DFT results

| Compound | Symmetry | Case | Functional | Result |
|---|---|---|---|---|
| ReMoS3Te | P3m1 | at 3 GPa | HSE06+D3(BJ) | softest optical mode frequency at q = 0 (negative if unstable) 41.58 cm^-1 |
| cubic perovskite CsHgF3 | Pm-3m | -2.4% biaxial strain in the (111) plane | LDA (VWN) | computed min. direct gap 2.493 eV |